compound  space group  theory  remark  energy of formation [eV per atom]
C15 TaCo2  Fd-3m  MS0  -  -0.25
orthorhombic LuAl2N3  Imm2, orthorhombic  SevenNet-0+D3(BJ) (machine-learned potential)  -  -1.53
tetragonal CdIn2GeAs4  I-42m, tetragonal  PET-OMat-S+D3(BJ) (machine-learned potential)  -  -0.09
Sc2FePd  P4/mmm  MACE-MPA-0 (machine-learned potential)  -  -0.53
tetragonal CaRhSn3  I4mm, tetragonal  GGA-PBEsol  -  -0.52
InAl4PSb4  R3m  GGA-PBEsol  -  -0.13
tetragonal Ag4InGaO8  I-4, tetragonal  HSE  -  -0.31
orthorhombic SrCa3TeS3  Amm2, orthorhombic  vdW-DF-cx  -  -2.12
rhombohedral Hg2Pb5S4Se3  R3m, rhombohedral  GGA-PBEsol  -  -0.40
orthorhombic In2Ga2AsSb3  Pmm2, orthorhombic  rev-vdW-DF2  doubtful: it includes the strain energy of another functional's geometry  -0.10
monoclinic Na4Cd2S2TeSe  Cm, monoclinic  GGA-PBEsol  -  -0.86
Ge3Sn3S2Se4  P-3m1  HSE  doubtful: it includes the strain energy of another functional's geometry  -0.23